Simulation summary

According to OFR2, HfMnAu4 (C2/m, #12) has a net magnetization of 0.72 Bohr magnetons per atom.
At the EAM (force field) level, Ti4PdAg (Cmmm) (remark: doubtful: it relaxed to a cell whose proportions differ from the given one's by over 8%; without LO-TO splitting) shows a maximum zone-center phonon frequency (no LO-TO splitting) of 272 cm^-1.